First-principles data

| crystal | symmetry | method | colour CIELAB (L*) | colour CIELAB (a*) | colour CIELAB (b*) | colour CIELAB (C*) |
|---|---|---|---|---|---|---|
| Y3NiAl3Sn2 | P-62m | r2SCAN | 75 | 1 | -1 | 2 |
| tetragonal Sc5BS4 | I4/m | r2SCAN | 64 | 1 | 6 | 6 |
| tetragonal CaLa3In12 | P4/mmm | r2SCAN | 90 | -2 | 4 | 4 |
| Ag4InGa4 | P42/nmc | r2SCAN | 89 | 0.00 | 0.00 | 1 |
| monoclinic Sc2Ta3C4 | C2/m | r2SCAN | 72 | 1 | 6 | 6 |
| PdZr2Se6 | C2/m | r2SCAN+rVV10 | 66 | -3 | 5 | 5 |
| orthorhombic ErRhSi | Pnma | r2SCAN | 73 | -4 | 2 | 5 |
| monoclinic BaPtAuBi2 | P21/m | r2SCAN+rVV10 | 74 | 1 | 0.00 | 1 |
| orthorhombic CaW2B6 | Immm | r2SCAN | 73 | 0.00 | 5 | 5 |
| hexagonal MgRhZn6 | P6/mmm | r2SCAN | 84 | 0.00 | 0.00 | 0.00 |
| BaCu4Ga2 | I4/mcm | r2SCAN | 74 | 4 | 1 | 4 |
| trigonal NbVCAs | P-3m1 | r2SCAN | 77 | 1 | 7 | 7 |